Simulation summary

Q: What does DFT (r2SCAN) give for antipolar orthorhombic Pbca HfO2 with a lead cation fraction of 3.12% and a compensating oxygen-vacancy concentration of 1.56% of O sites (stress-free, one quasi-random Hf31PbO63 cell) (remark: not checked against measurements)?
A: The ΔE relative to the polar Pca2_1 phase is -12.1 meV per formula unit.